DFT results

ordered In₀.₅Al₀.₅Ag₃ (space group No. 123)
functional: DFT-r2SCAN
lowest optical phonon frequency at Γ (imaginary shown as negative): 69.22 cm⁻¹

ZrW₃SSe₇ (space group No. 8)
functional: r²SCAN+rVV10
mean bond length between the W site and its 6 nearest neighbours: 2.563 Å

Gd3O (space group P6322)
functional: DFT-r2SCAN
magnetic moment per atom: 6.01 μB per atom

Mg₅Zr₃ (space group No. 139), -3% isotropic strain within the (001) plane
functional: LAK
density of states N(E) averaged over approximately E_F ± 0.2 eV: 0.833 states/eV per atom

N2O (space group Pnma), at 4 GPa
functional: r²SCAN+D3(BJ)
remark: doubtful
electron band mass: 1.90 m_e

GeAs₄S₇ (space group No. 164)
functional: HSEsol
calculated minimum direct band gap: 0.939 eV

SrGeS₃ (space group No. 221)
functional: DFT-r2SCAN
ν_H: 0.284
longitudinal sound speed in the polycrystalline material: 5.410 km s⁻¹
transverse acoustic velocity v_T in polycrystalline form: 2.971 km s⁻¹
Debye temperature Θ_D from the average sound velocity: 352.6 K

zinc-blende Si₀.₅Sn₀.₅
functional: GW (G0W0@r²SCAN)
calculated minimum direct band gap: 1.387 eV

WTaCo₈Al₂ (space group No. 156)
functional: DFT-HSE06
remark: doubtful: it includes the strain energy of another functional's geometry
enthalpy of formation: 0.02 eV atom⁻¹

Bi2Ir2O7 (space group Fd-3m), +1.6% uniaxial strain along [111]
functional: PET-MAD-S 1.6 (machine-learned potential)
strain energy per atom: 2.486 meV per atom
axial stress under uniaxial loading (tensile positive): 3.832 GPa

Sb₃Ga₃N₅As (space group No. 156)
functional: r²SCAN+D3(BJ)
density of states N(E) averaged over approximately E_F ± 0.4 eV: 0.209 states/eV per atom

MnPt5Ga4 (space group P4/mmm)
functional: DFT-PBEsol
magnetic moment per atom: 0.41 μB per atom

NbV₂Si₆ (space group No. 21)
functional: DFT-PBEsol
enthalpy of formation: -0.59 eV atom⁻¹

MgRh₄In₃ (space group No. 65)
functional: vdW-DF2
calculated energy band gap: 0.00 eV

LaAu2Hg2 (space group I4/mmm)
functional: DFT-r2SCAN
bulk elastic modulus: 83 GPa

Pt4CuZn3 (space group I4/mmm), -1.5% biaxial strain in the (110) plane
functional: DFT-r2SCAN
lattice parameter along the a axis: 4.016 Å
cell length c: 13.70 Å
calculated density: 15.65 g/cm3
average nearest-neighbour interatomic distance: 2.635 Å
shortest Pt–X distance (X in the first shell): 2.635 Å
longest center-to-vertex distance in the Pt coordination polyhedron: 2.882 Å